compound, symmetry, functional, remark, conduction-band effective mass [m0]
MgHgZn2Te4, "P3m1, no. 156", DFT (LDA), -, 0.04
Mo3WS12, "P1, no. 1", HLE17, -, 1.01
MgCd7SSe7, "P3m1, no. 156", PBEsol+U, -, 0.07
YScGa2N4, "P4mm, no. 99", DFT (LDA), doubtful, 0.25